Computed values

We ran r²SCAN+rVV10 on a shorted PbTiO$_{3}$-based FeCAP (P4mm phase, (001) orientation) with Cu(001) electrodes (16 cation planes, lower termination TiO$_{2}$, upper termination PbO, face-centered cubic Cu epitaxially strained to the film, no intermixing, single domain, P away from the lower interface, planes counted from the lower interface, from which P points away) (remark: not checked against measurements; the electrode is strained by up to 8.7%) and found that its Fermi-level density of states of cation layer 13 is 0.0018 per eV per cation, its Fermi-level density of states of cation layer 14 is 0.0056 per eV per cation, its Fermi-level density of states of cation layer 15 is 0.033 per eV per cation and its Fermi-level density of states of cation layer 16 is 0.19 per eV per cation.